Computed values

r2SCAN run on alpha-quartz silicon dioxide in P3_221, phosphorus-for-oxygen substitution (P_O), in its lowest form at each charge (remark: not checked against measurements) finished: relaxation volume (charge 0) = 24.8 Å³
PBEsol run on elemental silver, substitutional copper atom (Cu_Ag) (remark: this method missed its lab check) finished: relaxation volume = -4.8 Å³, slope of the formation energy with tensile biaxial strain in the (111) plane = 40 meV/%, slope of the formation energy with tensile strain under uniaxial stress along [100] = 5 meV/%
HSE06 run on 3C-SiC in F-43m, vacancy of C next to a vacancy of C, in its lowest form at each charge (remark: not checked against measurements) finished: relaxation volume (charge 0) = -2.5 Å³, slope of the formation energy with tensile biaxial strain in the (001) plane (charge 0, minimum over orientations) = -26 meV/%, slope of the formation energy with tensile biaxial strain in the (001) plane (charge 0, maximum over orientations) = 85 meV/%, slope of the formation energy with tensile strain under uniaxial stress along [110] (charge 0, minimum over orientations) = -86 meV/%, slope of the formation energy with tensile strain under uniaxial stress along [110] (charge 0, maximum over orientations) = 176 meV/%
DD-r2SCAN run on hafnium zirconate in Pc, titanium-for-hafnium substitution (Ti_Hf), an ordered alloy, in its lowest form at each charge (remark: not checked against measurements) finished: relaxation volume (charge -1, Fermi level at the valence band top) = -0.7 Å³, relaxation volume (charge -1, Fermi level at the conduction band bottom) = -2.8 Å³
DD-r2SCAN run on C in Fd-3m, vacancy of C next to a vacancy of C, in its lowest form at each charge (remark: the spin is unsure) finished: relaxation volume (charge -1, Fermi level at the valence band top) = 0.1 Å³, relaxation volume (charge -1, Fermi level at the conduction band bottom) = -0.8 Å³, slope of the formation energy with tensile biaxial strain in the (001) plane (charge -1, Fermi level at the valence band top, minimum over orientations) = -43 meV/%, slope of the formation energy with tensile biaxial strain in the (001) plane (charge -1, Fermi level at the valence band top, maximum over orientations) = 17 meV/%, slope of the formation energy with tensile strain under uniaxial stress along [110] (charge -1, Fermi level at the valence band top, minimum over orientations) = -58 meV/%, slope of the formation energy with tensile strain under uniaxial stress along [110] (charge -1, Fermi level at the valence band top, maximum over orientations) = 20 meV/%
DD-r2SCAN run on hafnium orthosilicate in I4_1/amd, copper-for-hafnium substitution (Cu_Hf), in its lowest form at each charge (remark: not checked against measurements) finished: relaxation volume (charge -1, Fermi level at the valence band top) = -2.6 Å³, relaxation volume (charge -1, Fermi level at the conduction band bottom) = -6.5 Å³
RPBE run on tantalum metal in Im-3m, substitutional iron atom (Fe_Ta) (remark: the same calculation in PBEsol missed its lab check) finished: relaxation volume = -8.1 Å³, slope of the formation energy with tensile biaxial strain in the (110) plane = 93 meV/%, slope of the formation energy with tensile strain under uniaxial stress along [100] = 23 meV/%
r2SCAN run on HfO2 in Pca21, interstitial H, in its lowest form at each charge (remark: not checked against measurements) finished: relaxation volume (charge +1, Fermi level at the valence band top) = 1.7 Å³, relaxation volume (charge +1, Fermi level at the conduction band bottom) = 3.5 Å³, slope of the formation energy with tensile biaxial strain in the (001) plane (charge +1, Fermi level at the valence band top) = -27 meV/%, slope of the formation energy with tensile strain under uniaxial stress along [100] (charge +1, Fermi level at the valence band top) = -30 meV/%
HSE06 run on zinc-blende SiGe in F-43m, interstitial H, an ordered alloy, in the lowest form on its migration path (remark: not checked against measurements) finished: relaxation volume (charge +1, Fermi level at the valence band top) = 10.8 Å³, relaxation volume (charge +1, Fermi level at the conduction band bottom) = 8.0 Å³
RPBE run on C54-titanium disilicide, silver-vacancy pair (Ag_Ti–V_Ti), in the lowest form on its migration path (remark: a rival form or path lies close; not checked against measurements) finished: relaxation volume = 1.0 Å³
r2SCAN run on zirconium orthosilicate in I4_1/amd, carbon at an interstitial site (C_i), in the lowest form on its migration path (remark: a rival form or path lies close; an unsure charge correction; not checked against measurements) finished: relaxation volume (charge +4, Fermi level at the valence band top) = 10.2 Å³, relaxation volume (charge +4, Fermi level at the conduction band bottom) = 27.8 Å³
DD-r2SCAN run on hexagonal germanium oxide, vacancy-hydrogen pair (V_O–H_i), in its lowest form at each charge (remark: not checked against measurements) finished: relaxation volume (charge -1, Fermi level at the valence band top) = -12.1 Å³, relaxation volume (charge -1, Fermi level at the conduction band bottom) = -19.7 Å³, slope of the formation energy with tensile biaxial strain in the (001) plane (charge -1, Fermi level at the valence band top) = 25 meV/%, slope of the formation energy with tensile strain under uniaxial stress along [100] (charge -1, Fermi level at the valence band top, minimum over orientations) = -1 meV/%, slope of the formation energy with tensile strain under uniaxial stress along [100] (charge -1, Fermi level at the valence band top, maximum over orientations) = 15 meV/%